First-principles data

formula  symmetry  method  result
Pd2Pt8Ge  C2/m  r2SCAN  first-neighbor distance r(Pt–Ge) 2.63 angstrom; first-neighbor distance r(Pd–Pt) 2.71 angstrom; Pt–Pt nearest-neighbor distance 2.71 angstrom
Ag1 Al1 Sc1  P6_3/mmc  r2SCAN  Vzz at the Sc nucleus -1.81 ×10²¹ V/m²; electric field gradient asymmetry η at the scandium nucleus 0.00; magnitude of the Sc quadrupole coupling constant 9.65 MHz; highest Sc NQR frequency 2.07 MHz; Vzz at the Ag nucleus 9.05 ×10²¹ V/m²; electric field gradient asymmetry η at the silver nucleus 0.00